Simulation summary

1. sigma-phase PtNb2: r2SCAN meta-GGA avg. Bader vol. (Nb) 15.0 Å^3, avg. Bader vol. (Pt) 20.9 Å^3
2. SnPd3Te (Pmc21, no. 26): r2SCAN meta-GGA ⟨q_Bader⟩(Pd) -0.29 e, ⟨q_Bader⟩(Sn) 0.74 e, ⟨q_Bader⟩(Te) 0.12 e
3. NbSr2O3N (Cmcm, no. 63): r2SCAN meta-GGA Nb 4d orbital occupancy per atom 2.7, centre of gravity of the occupied Nb 4d states with respect to the top of the valence band -3.99 eV, O 2p orbital occupancy per atom 5.2, centre of gravity of the occupied O 2p states with respect to the top of the valence band -2.83 eV, N 2p orbital occupancy per atom 4.2, centre of gravity of the occupied N 2p states with respect to the top of the valence band -2.31 eV
4. KInGeO4 (P21/m): HSE06 hybrid DFT theoretical direct gap Eg^dir 3.70 eV, theoretical energy gap including spin-orbit interaction 3.70 eV
5. ZnAu4Y5 (P4/mmm, no. 123): r2SCAN meta-GGA Y–Au nearest-neighbor distance 3.08 Å, Y–Zn nearest-neighbor distance 3.09 Å
6. NpAgTlCl6 (P-31c, no. 163): r²SCAN+rVV10 net magnetization 0.3 Bohr magnetons per atom
7. botallackite (Cu2O3H3Cl): r²SCAN+rVV10 rigidity modulus 24.5 GPa, Young's modulus E 63.1 GPa, Poisson's ratio σ 0.29, calculated density 3.69 g/cm³, bulk modulus under hydrostatic loading 47.2 GPa, universal anisotropy index (5G_V/GR + KV/KR − 6) 0.70; vs measured: density 3.6 g/cm³ (botallackite, approximate)
8. SnZnBaF6 (P3, no. 143): r²SCAN + spin-orbit coupling valence-band spin splitting Δv 2 meV, conduction-band spin splitting Δc 4 meV, SOC-induced spin-splitting parameter α (conduction band) 0.15 eV Å
9. C13H10Br2FNO (P-1, no. 2): r²SCAN+rVV10 elastic constant C11 19.5 GPa, elastic constant C12 10.5 GPa, elastic constant C13 8.2 GPa, elastic constant C22 17.0 GPa, elastic constant C23 8.9 GPa, elastic constant C33 18.6 GPa
10. AlVTe2O8 (P21/c): r²SCAN+rVV10 hole density-of-states effective mass 11 mₑ, effective valence band density of states (300 K) 8.7e+20 cm⁻³, energy offset between the first and second valence bands 0.00 eV
11. Mn6YGe6 (P6/mmm, no. 191): r2SCAN meta-GGA Mn–Ge nearest-neighbor distance 2.52 Å, first-neighbor distance r(Ge–Ge) 2.53 Å, Y–Ge nearest-neighbor distance 2.81 Å
12. Cs2NaZrOF5 (I4mm): r²SCAN shifted to the HSE06 gap absorption threshold for vertical transitions at α = 1 μm⁻¹ 6.74 eV, theoretical absorption onset relative to the band gap 0.02 eV, absorption threshold for vertical transitions at α = 10 μm⁻¹ 7.60 eV, optical absorption coefficient for vertical transitions at a wavelength of 589 nm 0.00 per μm, ideal PCE at 0.5 μm absorber thickness (direct transitions only) 0.0 %